According to DFT-r2SCAN, Ir (Fm-3m) ((111)[11-2] shear at a constant hydrostatic pressure of 4 GPa, other stress components relaxed, stress and strain relative to the hydrostatic state) has a length of the most stretched Ir–Ir bond at 0% shear strain of 2.708 angstrom, a length of the most stretched Ir–Ir bond at 1.4% shear strain of 2.726 angstrom, a length of the most stretched Ir–Ir bond at 3.5% shear strain of 2.753 angstrom, a length of the most stretched Ir–Ir bond at 7% shear strain of 2.802 angstrom and a length of the most stretched Ir–Ir bond at 10.5% shear strain of 2.856 angstrom.